Simulation summary

At the HSE06 hybrid DFT level, Ba3Cl8Pb [Pm-3m, cubic] shows a theoretical smallest direct band-gap energy Eg,dir of 5.66 eV. At the r2SCAN+rVV10 level, HgK2Sn [Cmcm, orthorhombic] shows a cell volume per atom of 36.5 Å^3/atom.